Calculations on orthorhombic Mg2Zn3S4Se (Imm2) with PBEsol yield an elastic Debye temperature of 318.2 K.
With r2SCAN, we obtain for the (11-20) surface of V6Mo (R-3) (5.6 Å film) a mean distance to the nearest neighbour of 2.455 Å, a distance between the film's outermost nuclei of 4.493 Å and a shortest distance between two atoms of 2.443 Å.
With PBEsol, we obtain for Hg_Zn in hexagonal Cd2ZnS3 (P63mc) (1 in every 6 substituted) a substitution energy of 1.04 eV.
With PBEsol, we obtain for neutral Ir_Pu in C15 PuIr2 (24-atom supercell, Pu-rich conditions) (remark: doubtful) a formation energy of 4.28 eV.
Calculations on orthorhombic TaNbPt4Al10 (Cmmm) with r2SCAN+rVV10+SOC (remark: doubtful: the cells may differ in a second way, such as a distortion that only some of them made, so their differences needn't come from the stated change) yield an energy of mixing from NbPt2Al5 and TaPt2Al5 in the I4/mmm structure of 6.255 meV/atom.
Calculations on hexagonal Mg3Y3Rh2Zn(10-10) surface (P-62m) (film 19.2 angstroms in thickness) with r2SCAN yield a surface energy of 1.21 J/m2.
With r2SCAN, we obtain for neutral Vac_Hf (site 4 of 5) in monoclinic Hf5ZrN4O6 (Cm) (32-site supercell) (remark: doubtful) a theoretical gap between filled and empty levels of 0.304 eV.
Calculations on the (11-20) surface of AgCu3Ni2Sn2 (R-3m) (10.7 Å film) with r2SCAN yield a work function of 4.57 eV.
Calculations on the (010) surface of MgOsO4 (Cmmm) (16.2 Å film) with PBEsol yield a work function of 5.65 eV.
With r2SCAN0, we obtain for P substituting for Sb in Bi2Sb2STe5 (P-1) (1 in 6) a theoretical widest gap near the Fermi level of 1.178 eV and a theoretical gap between filled and empty levels of 1.178 eV.
Calculations on the (110) surface of TaRhAl2 (P4/mmm) (4.1 Å film) with r2SCAN yield a surface energy of 2.00 J/m2.
With HSE06, we obtain for monoclinic GaAl2P2Sb(010) surface (Cm) (film 6.0 angstroms in thickness) an electron affinity of 4.84 eV.
Calculations on the (110) surface of BaSn2O3 (C2/c) (10.0 Å film) with HSE06 yield a theoretical smallest direct gap of 1.880 eV.
With r2SCAN, we obtain for tetragonal Ba4Mg3 (I4/mmm) (remark: doubtful: it includes the strain energy of another functional's geometry) a formation energy of 0.01 eV/atom.
Calculations on Ir_Co in B2 CoFe (1 in every 16 substituted) with r2SCAN+rVV10 yield a density of states within about 0.4 eV of the Fermi level of 0.464 states/eV per atom, a spin polarisation near the Fermi level of -43.11 %, a net spin moment of the cell of 76.57 μB and a largest spin moment on one atom of 3.126 μB.
With TM, we obtain for Au_Pd in tetragonal PdPtNi2Ge2 (P4mm) (1 in every 4 substituted) (remark: doubtful: it includes the strain energy of another functional's geometry) a substitution energy of 1.51 eV.
Calculations on YNpSb2 (P4/mmm) with PBEsol yield a magnetic moment of 0.98 μB/atom.
With r2SCAN+SOC, we obtain for Li substituting for Mg in Mg2Pt9Ag (P4/mmm) (1 in 4) a substitution energy of 0.80 eV.
Calculations on hexagonal GaAlTe2 (P-6m2) with r2SCAN yield a theoretical widest gap near the Fermi level of 0.847 eV and a theoretical gap between filled and empty levels of 0.847 eV.
With PBEsol+D3(BJ), we obtain for Ga3Se2S (P3m1) a theoretical widest gap near the Fermi level of 0.927 eV and a theoretical gap between filled and empty levels of 0.927 eV.
With HISS, we obtain for the (11-20) surface of ScInN2 (P3m1) (5.3 Å film) a theoretical band gap of 2.31 eV.
Calculations on monoclinic GeO2 (C2/m) with MS2 (remark: doubtful: it includes the strain energy of another functional's geometry) yield a formation energy of -1.70 eV/atom. Experimentally, GeO2 (quartz type, P3121) has a formation enthalpy of -131.7 kcal/mol.
Calculations on the (110) surface of Hf2NbAg (P4/mmm) (9.5 Å film) with r2SCAN yield a surface energy of 1.91 J/m2.
With HISS+SOC, we obtain for rhombohedral Ga3Al2P3Sb2(11-20) surface (R3m) (film 4.0 angstroms in thickness) (remark: doubtful: this k-mesh is coarse for a metal) an electron affinity of 3.46 eV.